Calculated properties

Si(110) with H termination away from the reaction site, reaction PH3(g) → PH2* + H* (dissociative adsorption; PH2 goes to the Si atom and H to the Ge atom) at two bonded surface atoms (bare Si and bare Ge), cell cross-section 1.25 nm² parallel to the surface by transition-state theory on rev-vdW-DF2//r2SCAN+rVV10 (remark: r2SCAN+rVV10 missed its lab check on barriers) -> log k (base 10, s⁻¹) referenced to the adsorbed state, T = 800 °C 9.7, log k (base 10, s⁻¹) referenced to the adsorbed state, T = 1000 °C 10.2